When RbZnNpTe3 (space group Cmcm) is calculated with r2SCAN+rVV10, the band centre from the valence band top (filled shells, Np 5f) is -0.91 eV, the electrons per atom (filled shells, Te 5s) is 1.8, the band centre from the valence band top (filled shells, Te 5s) is -11.22 eV, the electrons per atom (filled shells, Te 5p) is 4.8 and the band centre from the valence band top (filled shells, Te 5p) is -2.65 eV.